Calculations on the (010) HfZr$_3$Si$_5$Se surface [Cmcm] with r2SCAN yield a surface energy σ of 0.26 J m-2.

Calculations on Ni$_3$As$_4$O$_8$ [P$\bar{4}$2$_1$c] with r²SCAN+U yield a mean atomic volume of 12.4 Å3/atom.

Calculations on Sc4Pt7Si2 [Pbam] with r2SCAN yield a calculated electronic band gap of 0.00 eV.

With r2SCAN, we obtain for Ti3Co4Sb3 [Imm2] a shear modulus of 80 GPa and a Young's modulus of elasticity of 205 GPa.

Calculations on Ca$_3$Sn$_2$As$_2$Se$_2$ [P$\bar{3}$m1] with HSE06 yield a calculated smallest valence-to-conduction band separation at the same k-point of 0.57 eV.

Calculations on the (102) TbCrSi surface [Pnma] with r2SCAN yield a surface energy σ of 1.51 J m-2.

Calculations on the (110) surface of NiTeSe [Pmn21] with r²SCAN+D4 yield a surface energy σ of 0.50 J m-2.

Calculations on AgTa$_3$V$_2$O$_{13}$ [Cm] with r²SCAN+rVV10 yield a net spin moment of 0.00 μB/atom.

With r2SCAN, we obtain for interstitial H in Li2MgAl20 [Cmmm] an interstitial hydrogen binding energy of -0.59 eV, an effective volume of one added hydrogen atom of 3.8 Å3 and a ΔM$_{tot}$ of the cell on adding one H atom of 0.00 Bohr magnetons.

With r²SCAN (on a learned potential's structures, which DFT didn't relax again where its forces were small, with any size correction from that potential's own relaxations), we obtain for pseudowollastonite (CaSiO3) [C2/c] a hydrogen interstitial migration energy along the most favorable pathway of 0.26 eV.

With HSE06, we obtain for CdInBr$_3$ [Pnma] a calculated electronic band gap of 2.67 eV.

With r2SCAN, we obtain for Pd$_3$Cu$_4$ [R$\bar{3}$m] a ρ$_{calc}$ of 10.45 g/cm³, an energy relative to competing phases of 28 meV per atom, a cohesion energy of 4.08 eV per atom and a density of states at the Fermi level of 0.35 per eV per atom.

With r2SCAN, we obtain for Hf$_8$O$_{13}$Se$_3$ [P1] a net spin moment of 0.00 μB/atom.

With r2SCAN, we obtain for Pt$_2$AuAl [Pmma] a bulk modulus K of 201 GPa.

With r2SCAN, we obtain for silicon carbide [Pmn2$_1$] a ρ$_{calc}$ of 3.18 g/cm³ and a cohesion energy of 6.40 eV per atom. In experiments on SiC (phase not stated), the density is 3.2 g/cm³ (fibre) and the cohesive energy is 1180 kJ/mol.

With r2SCAN, we obtain for Hg4Hf5N4 [R-3m] a heat of formation of -1.15 eV per atom.